{"compound": "Li2PbGeS4", "space_group": "I-42m, #121", "observed": "band gap 2.41 eV (tetragonal)", "method": "DFT-HSE06", "theoretical least direct gap [eV]": 3.09, "theoretical band gap with spin-orbit coupling [eV]": 2.19}
{"compound": "NH4Cl3", "space_group": "R3m, #160", "method": "DFT-HSE06", "theoretical least direct gap [eV]": 3.96}
{"compound": "Cs2CaH4", "space_group": "I4/mmm, #139", "method": "DFT-r2SCAN", "theoretical least direct gap [eV]": 3.47}
{"compound": "NaMg4AlP4", "space_group": "C2/m", "method": "LAK", "theoretical least direct gap [eV]": 2.15}